Compound & Symmetry & Method & Remark & Mixing energy relative to Nb3Al8 and Ti3Al8 in the C2/m structure [meV per atom] \\
\hline
Al8Nb2Ti & C2/m & PBEsol & doubtful: it includes the strain energy of another functional's geometry & 4.635 \\